DFT results

Crystal; Theory; Remark; Result; observed
Ti₃AlC₂(0001) (P6₃/mmc) on a GeSe(100) (Pnma) substrate; r2SCAN+rVV10 with HSE06 band edges; this method failed a lab check: a barrier's change between two metals on one substrate; "n-type Schottky barrier height 0.0454 eV; p-type Schottky barrier height 1.29 eV"; -
Fm-3m Co(110) on P21/c HfO2(10-1); r2SCAN+rVV10 with HSE06 band edges; this method failed a lab check: a barrier's change between two metals on one substrate; "n-type Schottky barrier height 1.85 eV; p-type Schottky barrier height 3.82 eV"; -
BeO(112̄0)/Hf(0001) interface; r2SCAN+rVV10 with HSE06 band edges; -; n-type Schottky barrier height 4.41 eV; -
P-6m2 TaN(10-10) on P21/c ZrO2(110); r2SCAN+rVV10 with HSE06 band edges; this method failed a lab check: a barrier's change between two metals on one substrate; "n-type Schottky barrier height 1.56 eV; p-type Schottky barrier height 3.64 eV"; -
Au(111) on Pb-ended PbTiO3(100) (tetragonal perovskite structure); r2SCAN+rVV10 with HSE06 band edges; -; n-type Schottky barrier height 2.11 eV; -
NaTaO₃(120)/Pt(111) interface; r2SCAN+rVV10 with HSE06 band edges; -; n-type Schottky barrier height 1.18 eV; -
Pt(110) (Fm3̄m) on a CaWO₄(112) (I4₁/a) substrate, coincidence cell 3; r2SCAN+rVV10 with HSE06 band edges; this method failed a lab check: a barrier's change between two metals on one substrate; "n-type Schottky barrier height 1.70 eV; p-type Schottky barrier height 3.88 eV"; -
TiSe₂(0001) (P3̄m1) on an Ag₂ZnSnS₄(110) (I4̄2m) substrate; r2SCAN+rVV10 with HSE06 band edges; this method failed a lab check: a barrier's change between two metals on one substrate; "n-type Schottky barrier height 0.847 eV; p-type Schottky barrier height 0.478 eV"; -
TiC(100) (Fm3̄m) on a MgO(100) (Fm3̄m) substrate, coincidence cell 2; r2SCAN+rVV10 with HSE06 band edges; this method failed a lab check: a barrier's change between two metals on one substrate; "n-type Schottky barrier height 4.25 eV; p-type Schottky barrier height 2.45 eV"; -
Fm-3m Pt(111) on Fd-3m C(110), fit 3; r2SCAN+rVV10 with HSE06 band edges; this method failed a lab check: a barrier's change between two metals on one substrate; "n-type Schottky barrier height 4.02 eV; p-type Schottky barrier height 1.29 eV"; Pt on C (diamond): Schottky barrier for holes = 2 eV (film, (100) face, B-doped CVD layer, oxidised surface)
TiN(100) (Fm3̄m) on a BP(100) (F4̄3m) substrate; r2SCAN+rVV10 with HSE06 band edges; this method failed a lab check: a barrier's change between two metals on one substrate; "n-type Schottky barrier height 1.19 eV; p-type Schottky barrier height 0.755 eV"; -
LaH₂(111) (Fm3̄m) on a LiF(100) (Fm3̄m) substrate; r2SCAN+rVV10 with HSE06 band edges; this method failed a lab check: a barrier's change between two metals on one substrate; "n-type Schottky barrier height 4.61 eV; p-type Schottky barrier height 7.24 eV"; -